[RPBE on r2SCAN geometries] amorphous HfO2 initially with 6.7 OH per nm², after 3.3 per nm² of the OH were replaced with Br, recoil ejection of Hf from the surface, out-of-plane outward kick to Hf, surface bonds 5 Hf-O and 2 Hf-Br, 3.55 Å below the highest atom, 1.19 nm² cell, T 0 K (remark: not checked against measurements; a learned potential made the glass): energy required to fully detach neutral Hf without re-optimisation of any atomic positions = 21.04 eV
[RPBE on r2SCAN geometries] Cl-passivated Si(111) (one Cl per top-layer Si) after substitution of F for Cl at 2.6 nm⁻², recoil ejection of SiF from the surface, recoil group: whole SiF, direction: outward normal, Si-Si bonds to surface: 3, depth of group's Si below highest atom: 2.06 Å, cell: 1.15 nm², temperature: 0 K (remark: the same calculation in r2SCAN missed its lab check on differences between elements' cohesive energies): energy cost of removing a neutral SiF group with both fragment and surface held rigid = 5.24 eV